DFT-r2SCAN gives Li(Zr) in m-zirconium oxide a number of unpaired electrons per defect of charge +1 of 0.0, a number of unpaired electrons per defect of charge 0 of 1, a number of unpaired electrons per defect of charge -1 of 0.0, a number of unpaired electrons per defect of charge -3 of 0.0 and a Li local moment for q = 0 (PAW sphere) of 0.00 μB.

r²SCAN+rVV10 predicts that AlMe3 adsorbed on the bare (100) surface of ZrN (coverage 0.73 per nm², intact) (remark: this method missed its lab check; counts from the monomer, though the vapour can be largely dimers) has an Ead (negative values indicate attraction to the surface) of -2.61 eV.

DFT-r2SCAN predicts that CrB-type calcium monosilicide (r2SCAN structure, axes c < a < b) has a specific Sharvin conductance, (001) plane of 0.302 ×10¹⁵ S/m², a specific Sharvin conductance, (100) plane of 0.229 ×10¹⁵ S/m², a specific Sharvin conductance, (010) plane of 0.160 ×10¹⁵ S/m², a specific Sharvin conductance, (110) plane of 0.228 ×10¹⁵ S/m², a specific Sharvin conductance, (101) plane of 0.279 ×10¹⁵ S/m² and a specific Sharvin conductance, (011) plane of 0.289 ×10¹⁵ S/m².

DFT-r2SCAN predicts that self-trapped holes (a peroxide at charge +2) in amorphous In-Ga-Zn oxide (In:Ga:Zn = 1:4:1) (on atoms within a few Å of an O site at the top of the valence band, originally bonded to Ga at 1.82 Å, Ga at 1.91 Å, In at 2.10 Å) (remark: a learned potential made the glass; not checked against measurements, and a related check on crystals missed; a single hole may be bound too weakly; one site in one model; the holes would rather be in the valence band) has a (+1/0) charge transition level below the CBM of 1.98 eV and a (+1/0) charge transition level above the VBM of -0.09 eV.

ωB97X-D3(BJ) predicts that gaseous RhCl2⁺ (quintet, cation of: rhodium dichloride) (remark: a ground state's spin is unsure) has a distance from the rhodium centre to a ligand chlorine atom of 2.148 angstrom and a Cl–Rh–Cl valence angle of 147 °.

HSE06 on r²SCAN geometries gives an In atom (bonded to 5 O; 3.91 Å from the defect) at interstitial H (charge -1; as a hydroxyl; nearest metals In at 2.8 Å, In at 2.8 Å, In at 2.9 Å, In at 3.0 Å and In at 3.1 Å) in amorphous mixed oxide of indium, gallium and zinc in the atomic proportions 2:1:1 (remark: such values missed their lab check, which had only other elements; a learned potential made the glass; it may ionize in a larger cell; metals trap two of the electrons, and in HSE06 such forms are almost never as stable as charge +1; includes a lasting rearrangement of the glass) a ¹¹⁵In NMR quadrupolar coupling parameter C_Q of 210 MHz.

TASK gives Si_2O≡Si dangling bond near the Si(001)/SiO2 interface (1.3 Å into the Si from interface 1) (remark: one site in one model; the same calculation in HSE06 failed its lab check) a U_eff (q = 0) of 1.12 eV.

r²SCAN+rVV10 gives the reaction BH3(g) → BH2* + H* (dissociative adsorption; BH2 goes to the Ge atom and H to the Si atom) at the two atoms of one dimer (bare Ge and bare Si) on clean Ge(001)-(2×1) surface (2.56 nm² cell) (remark: not checked against measurements) an adsorption energy before reaction (negative if bound) of -1.80 eV.

DFT-PBEsol gives monoclinic P21/c Hf0.5Zr0.5O2 with 3.12% cation-site Ba doping and 1.56% of O sites vacant for charge compensation (clamped to the polar phase's (111) plane at +1% biaxial strain, in its own lowest orientation, one quasi-random Zr16Hf15BaO63 cell) (remark: not checked against measurements) a min(apc, bpc, cpc) of 4.935 angstrom, an intermediate edge length of the pseudocubic cell of 5.103 angstrom and a length of the longest pseudocubic cell edge of 5.305 angstrom.

HSE06 on r²SCAN+rVV10 geometries gives a freestanding (100)-oriented monoclinic Hf0.5Zr0.5O2 (P21/c) thin film with a thickness of 6 cation layers (Hf and Zr in alternate planes, with 1 × (O added as a peroxide) on each face per 27 Å² cell) (remark: not checked against measurements; the k-mesh can miss a band edge) an ionization potential (IP) at the face with the higher vacuum level of 8.56 eV, an ionisation potential referenced to the lower of the two faces' vacuum levels of 7.57 eV, an electron affinity (EA) at the higher-vacuum-level face of 4.28 eV, an electron affinity Eea of the termination with the lower vacuum energy of 3.29 eV and a calculated band gap (counting any surface states) of 4.28 eV.

HSE06 on r²SCAN geometries gives an In atom (bonded to 5 O; 2.86 Å from the defect) at interstitial H (charge +1; as a hydroxyl; nearest metals Ga at 2.4 Å, In at 2.7 Å, Ga at 2.8 Å, In at 2.9 Å and In at 3.1 Å) in amorphous In-Ga-O with In:Ga = 1:1 (remark: such values missed their lab check, which had only other elements; a learned potential made the glass; includes a lasting rearrangement of the glass) a ¹¹⁵In NMR quadrupolar coupling parameter C_Q of 323 MHz.

transition-state theory on rev-vdW-DF2//r²SCAN+rVV10 gives the reaction [C2F3O2]* + Ru(tmm)(CO)3 → [C2F3O2]Ru(tmm)(CO)2* + CO (Ru(tmm)(CO)3 = tricarbonyl(trimethylenemethane)ruthenium) at a full inhibitor layer of CF3COOH (bound by CF3COOH → C2O2F3* + ½ H2; 5.6 per nm²), less one molecule per cell, on clean TiN(100) surface (1.78 nm² cell, gas at 10 Pa) (remark: not checked against measurements; from a constrained structure, not a true saddle; its electronic state is in doubt; with estimated vibrations) a log10 of the first-order rate constant for reaction of the adsorbed species, in s⁻¹, at 250 °C of -41.6.

LAK predicts that single missing O atom in a stack of monoclinic ZrO2(010) between two TiN(001) electrodes with 5.5 further O atoms per nm² (2.0 Å from the electrode's outer plane at interface 1, at a site bonded to 1 Ti + 2 Zr, 9.2×10¹³ per cm²) (remark: one site in one model; the defect moves or rebonds away from this site; includes another atom's leaving its site; not checked against measurements) has a formation energy with EF at the electrode Fermi level, relative to O2 molecules of 1.72 eV, a scavenging energy to move this site's O into the electrode (negative if favourable), on an inner site of the electrode's N, which is pushed towards the interface or into it of 1.03 eV, a scavenging energy for moving this site's O into an existing N vacancy in the electrode (negative = favourable) of -3.01 eV and a reaction energy for moving this site's oxygen atom to the nearer interface (negative = exothermic) of -0.14 eV.

r²SCAN ΔSCF predicts that an In atom (neighbours O at 2.13, 2.16, 2.27 and 2.28 Å; H at 1.79 Å; nearest metal Zn at 3.11 Å; 1.79 Å from the defect) at an O vacancy holding one H (charge +1; as H on metal; the missing O was bonded to 2 In and 1 Zn; nearest metals In at 2.0 Å, Zn at 2.1 Å, In at 2.2 Å, In at 3.1 Å and Zn at 3.7 Å) in amorphous In-Zn oxide (In:Zn = 1:1) (remark: not checked against measurements; a learned potential made the glass; without the cell's charged background, about 0.2 eV higher per unit of positive charge) has a ΔBE(In 3d) relative to the In mean in the defect-free film of 0.64 eV.

r²SCAN + Boltzmann transport predicts that YNi2Si2 (I4/mmm) (remark: this method missed its lab check) has a phonon-limited electrical resistivity along a at 295 K of 20.9 μΩ-cm, an electrical resistivity due to phonon scattering at 295 K, current along c of 11.7 μΩ-cm and a phonon-limited electrical resistivity at 295 K, averaged over directions of 16.6 μΩ-cm.

a collision-limit estimate on ωB97M(2)//PBE0-D3(BJ) predicts that the gas-phase reaction AlCl2(dmae) → AlCl2 + dmae (dmae: 2-dimethylaminoethoxo) (remark: not checked against measurements) has an upper limit of log10 k∞ (k∞ in s⁻¹) at 200 °C of -45.6, an upper limit of log10 k∞ (k∞ in s⁻¹) at 300 °C of -34.0 and an upper limit of log10 k∞ (k∞ in s⁻¹) at 400 °C of -25.9.